{"formula": "Si(110), with one H on each top Si atom versus amorphous SiO2 with 4.1 OH per nm²", "case": "initial uptake of PCl3 with no inhibitor, gas-phase precursor at a pressure of 10 Pa", "xc": "transition-state theory on r2SCAN+rVV10 (no better than guessing on published processes)", "remark": "this method missed its lab check on sticking probabilities; first steps on ideal surfaces, not a film's selectivity; one patch of a glass that a learned potential made; the slab has a lower form; this approach missed its lab check on selectivity", "log10 of the uptake rate on H-terminated Si(110) over that on SiO2 (400 °C)": -6.2, "log10 of the uptake rate on H-terminated Si(110) over that on SiO2 (500 °C)": -5.3, "log10 of the uptake rate on H-terminated Si(110) over that on SiO2 (600 °C)": -4.6}